First-principles data

zinc-blende Ge0.5Si0.5, Ta substitutional on Ge, with the pure elements as reservoirs | r2SCAN with HSE06 band edges (remark: not checked against measurements) | formation energy with Fermi level in mid gap: 3.31 eV | most stable charge with Fermi level in mid gap: 0.00 e
monoclinic hafnium oxide, N substitutional on O, on the 4e site with 3 Hf + 1 O neighbours at a mean 2.19 Å, with the pure elements as reservoirs | r2SCAN with HSE06 band edges (remark: not checked against measurements) | formation energy with Fermi level in mid gap: 4.81 eV | most stable charge with Fermi level in mid gap: -1 e
ordered Hf0.5Zr0.5O2 in P-1, Si substitutional on O, an ordered alloy, on the 2i site with 1 Hf + 2 Zr + 1 O neighbours at a mean 2.20 Å, with the pure elements as reservoirs | hybrid DFT (HSE06) (remark: not checked against measurements) | formation energy with Fermi level in mid gap: 5.45 eV | most stable charge with Fermi level in mid gap: 4 e | formation energy with Fermi level at valence band top (charge +4): -5.44 eV | formation energy with Fermi level at valence band top (charge +2): 1.29 eV | formation energy with Fermi level at valence band top (charge 0): 9.95 eV | formation energy with Fermi level at valence band top (charge -2): 19.32 eV
magnesium oxide (MgO) in Fm-3m, La substitutional on Mg, with the pure elements as reservoirs | hybrid DFT (HSE06) (remark: a lower state may be missing; a hybrid suits this metal reservoir poorly; not checked against measurements) | formation energy with Fermi level in mid gap: 2.05 eV | most stable charge with Fermi level in mid gap: 1 e | formation energy with Fermi level at valence band top (charge +1): -1.22 eV